Compound, Space group, Case, Functional, Remark, Result
TiCo5As, "P4/mmm, tetragonal", -, DFT-PBEsol, -, density of states within about 0.2 eV of the Fermi level 1.331 states/eV per atom; spin polarisation near the Fermi level -58.20 %; largest spin moment on one atom 0.997 μB
HfZrAg, "I4mm, tetragonal", -, DFT (LDA), -, density of states within about 0.2 eV of the Fermi level 0.531 states/eV per atom; mean Fermi velocity 4.292 10⁵ m/s
La3B2C2As2, "C2/m, monoclinic", -, AM05, -, density of states within about 0.2 eV of the Fermi level 0.290 states/eV per atom
Ru2CoNi2Al3, "R3m, rhombohedral", -, DFT-r2SCAN, -, density of states within about 0.2 eV of the Fermi level 0.561 states/eV per atom; spin polarisation near the Fermi level -55.43 %; largest spin moment on one atom 2.178 μB
USn, "Pm-3m, cubic", -, DFT-PBEsol, -, density of states within about 0.2 eV of the Fermi level 2.668 states/eV per atom; mean Fermi velocity 1.480 10⁵ m/s; spin polarisation near the Fermi level 69.58 %; largest spin moment on one atom 2.492 μB
Pt3TeS3Se2, "P3m1, trigonal", (0001) plane strained biaxially by -1%, rev-vdW-DF2, -, "density of states within about 0.2 eV of the Fermi level 0.259 states/eV per atom; energy relative to the unstrained cell 2.009 meV/atom; mean in-plane stress, positive in tension -1.720 GPa"
CaInSn, "P63/mmc, hexagonal", at 2 GPa, DFT-r2SCAN, -, density of states within about 0.2 eV of the Fermi level 0.306 states/eV per atom
Ta2PdNi3Al2, "P3m1, trigonal", same cell size and shape as Zr2PdNi3Al2, DFT-PBEsol, "doubtful: the average over energy may be far from the value at the Fermi level itself, and can even change the other way", density of states within about 0.2 eV of the Fermi level 0.624 states/eV per atom
AuBi, "P63/mmc, hexagonal", -, DFT-HSE06, -, density of states within about 0.2 eV of the Fermi level 0.385 states/eV per atom
Au2Se, "P-3m1, trigonal", -, LDA (VWN), -, density of states within about 0.2 eV of the Fermi level 0.553 states/eV per atom; mean Fermi velocity 8.371 10⁵ m/s
MnFeSe2, "P-4m2, tetragonal", +3% uniaxial deformation along [001], TM, -, density of states within about 0.2 eV of the Fermi level 0.490 states/eV per atom; mean Fermi velocity 3.432 10⁵ m/s; spin polarisation near the Fermi level 38.15 %; largest spin moment on one atom 2.163 μB
Ti4O5, I4/m, -2% biaxial strain in the (100) plane, DFT-PBEsol, -, "density of states within about 0.2 eV of the Fermi level 0.450 states/eV per atom; energy relative to the unstrained cell 7.877 meV/atom; mean in-plane stress, positive in tension -6.934 GPa"